Simulation summary

Calculations on HgIn4P4S (R3m) with an optimally tuned hybrid (PBE-based, with a spin-orbit correction) yield a computed excess of the least direct gap over the band gap, by the optimally tuned hybrid of 0.00 eV.